DFT results

Compound & Symmetry & Case & Functional & Remark & Result \\
\hline
Mo3S2SeTe3 & Cm & - & rVV10 & - & volume 22.9 Å3/atom \\
Zn2GaAl3O8 & R-3m & - & PBEsol & - & formation energy from the elements -2.48 eV atom⁻¹ \\
Ru₄AlSn₃ & Im-3m, no. 229 & - & r²SCAN & - & density of states within about 0.4 eV of the Fermi energy 0.235 states/eV per atom; Voigt–Reuss–Hill shear modulus 93.82 GPa; Young's modulus (Voigt–Reuss–Hill average) 244.2 GPa; maximum zone-centre vibrational frequency of the computational cell 255.8 cm-1; ΔE_mix vs. Pm-3m RuAl and Pm-3m RuSn -5.969 meV per atom; Poisson's ratio from the Hill-averaged bulk and shear moduli 0.301 \\
ZrMn₂O₆ & P-31m, no. 162 & at 10 GPa & r2SCAN+rVV10 & not the ground state & volume 9.9 Å3/atom \\
Ga₅Al₂P₃Sb₄ & R3m, no. 160 & - & PBEsol & without LO-TO splitting & maximum zone-center phonon frequency (no LO-TO splitting) 431 cm-1 \\
Al5AsSb4 & R3m & +2.25% shear strain between [0001] and [11-20] & MACE-MPA-0 (machine-learned potential) & without LO-TO splitting & maximum zone-center phonon frequency (no LO-TO splitting) 318 cm-1 \\
AlGeTe₂ & R-3m, no. 166 & on the lattice of InGeTe2 & HSE06 & - & calculated band-gap energy 0.00 eV \\
CaNiN & P42/mmc & - & r²SCAN & - & density of states within about 0.2 eV of the Fermi energy 0.450 states/eV per atom \\
Pt₃Al & R-3m, no. 166 & - & mBEEF & - & volume 14.1 Å3/atom \\
CsTlSe & P4/nmm, no. 129 & - & PBEsol & - & volume 37.0 Å3/atom \\
monoclinic LiMnO2 & C2/m & - & r²SCAN & not the ground state & magnetic moment per atom 1.00 μB per atom \\
CuHg2GaS4 & I-4 & - & PET-OMat-S (machine-learned potential) & without LO-TO splitting & maximum zone-center phonon frequency (no LO-TO splitting) 316 cm-1 \\
YOsH6 & R-3m & - & PBEsol & without LO-TO splitting & maximum zone-center phonon frequency (no LO-TO splitting) 2023 cm-1 \\
Sc₂SbSe & R-3m, no. 166 & - & PBEsol & - & elastic constant C13 61.80 GPa; elastic constant C33 122.8 GPa; elastic constant C44 66.77 GPa; Drude plasma energy ħω_p averaged over directions 4.058 eV; ħω_p,ab 4.268 eV; c-axis Drude plasma frequency 3.603 eV \\
MoN₂F₄ & P-1, no. 2 & -0.8% uniaxial strain along [100] & r2SCAN+rVV10 & - & volume 15.6 Å3/atom \\
Y₂IrAuC & P4/mmm, no. 123 & - & PBEsol & - & ρ_0λ within the basal plane 18.18 10⁻¹⁶ Ω m²; ρ_0λ along c 14.99 10⁻¹⁶ Ω m²; Poisson's ratio from the Hill-averaged bulk and shear moduli 0.297; longitudinal sound velocity v_l (polycrystalline) 4.597 km/s; v_t (polycrystal) 2.470 km/s; Debye temperature from elastic constants 309.3 K \\